{"compound": "(0 0 1) SrCa3Rh surface", "space_group": "P-1, triclinic", "system": "7.0 Å thick film", "method": "r²SCAN+SOC", "work function [eV]": 2.61}
{"compound": "(1 1 0) Co2Pd2Ni3 surface", "space_group": "Imm2, orthorhombic", "system": "10.4 Å thick film", "method": "GGA-PBEsol", "work function [eV]": 5.13}
{"compound": "L10 VIr", "space_group": "P4/mmm", "system": "(101) surface, 8.7 Å film", "method": "DFT-LDA", "work function [eV]": 4.38}
{"compound": "(10-11) Ti7Cr6 surface", "space_group": "R-3m, rhombohedral", "system": "8.2 Å thick film", "method": "r²SCAN", "work function [eV]": 3.78}
{"compound": "(1 0 0) TaNb2Al9 surface", "space_group": "C2/m, monoclinic", "system": "8.6 Å thick film", "method": "r²SCAN", "work function [eV]": 4.17}
{"compound": "(1 0 0) Pd8SnAs2 surface", "space_group": "P-1, triclinic", "system": "4.5 Å thick film", "method": "GGA-PBEsol", "work function [eV]": 4.76}
{"compound": "(11-20) La2AgIn3 surface", "space_group": "P3m1, trigonal", "system": "4.9 Å thick film", "method": "r²SCAN+SOC", "work function [eV]": 3.69}
{"compound": "Ca8Ga2Si", "space_group": "C2/m", "system": "(110) surface, 9.9 Å film", "method": "BEEF-vdW", "work function [eV]": 3.00}
{"compound": "(0 1 0) NbRu3Ni2Al4 surface", "space_group": "Amm2, orthorhombic", "system": "6.3 Å thick film", "method": "GGA-PBEsol", "work function [eV]": 4.87}
{"compound": "(10-10) MgTiN2 surface", "space_group": "R-3m, rhombohedral", "system": "5.2 Å thick film", "method": "r²SCAN+D3(BJ)", "work function [eV]": 3.80}
{"compound": "(1 1 0) BaPdZn2 surface", "space_group": "Cmcm, orthorhombic", "system": "11.8 Å thick film", "method": "OFR2", "work function [eV]": 3.51}
{"compound": "(11-20) Mg4PtSi2 surface", "space_group": "R-3m, rhombohedral", "system": "6.6 Å thick film", "method": "MVS", "work function [eV]": 3.96}
{"compound": "Pd2NiSn4", "space_group": "R-3m", "system": "(10-11) surface, 14.4 Å film", "method": "HSE", "work function [eV]": 4.39}
{"compound": "(1 1 0) TaPt2 surface", "space_group": "Immm, orthorhombic", "system": "11.4 Å thick film", "method": "r²SCAN", "work function [eV]": 4.87}
{"compound": "(1 1 0) VHfTaC3 surface", "space_group": "I4mm, tetragonal", "system": "6.6 Å thick film", "method": "r²SCAN+D3(BJ)", "work function [eV]": 3.40}
{"compound": "(1 1 0) Ti3GaO surface", "space_group": "Cmcm, orthorhombic", "system": "8.9 Å thick film", "method": "SG4", "work function [eV]": 3.47}
{"compound": "(10-10) YNiSn surface", "space_group": "P-62m, hexagonal", "system": "18.7 Å thick film", "method": "DFT-LDA", "work function [eV]": 3.53}
{"compound": "(1 0 0) Ca2ZnN2 surface", "space_group": "I4/mmm, tetragonal", "system": "5.3 Å thick film", "method": "GGA-PBEsol", "work function [eV]": 3.51}
{"compound": "(0001) Ba3RhC3N3 surface", "space_group": "P63/m, hexagonal", "system": "11.5 Å thick film", "method": "GGA-PBEsol", "work function [eV]": 2.07}
{"compound": "(11-20) HfV3C4 surface", "space_group": "R-3m, rhombohedral", "system": "4.5 Å thick film", "method": "r²SCAN+SOC", "work function [eV]": 4.11}
{"compound": "Hf2Pt3Pd", "system": "thin film exposing the (110) face, thickness ≈ 7 Å, Rh substituted for the outermost Pd", "method": "r²SCAN", "work function [eV]": 4.56}
{"compound": "(1 1 0) Y5Ru4Ni surface", "space_group": "P4/mmm, tetragonal", "system": "4.8 Å thick film", "method": "HISS", "work function [eV]": 2.86}
{"compound": "(0001) Ni2Se3 surface", "space_group": "R-3c, rhombohedral", "system": "10.4 Å thick film", "method": "GGA-PBEsol", "work function [eV]": 5.05}
{"compound": "IrRh2Zn", "space_group": "I-4m2", "system": "(100) surface, 5.7 Å film", "method": "TM", "work function [eV]": 5.05}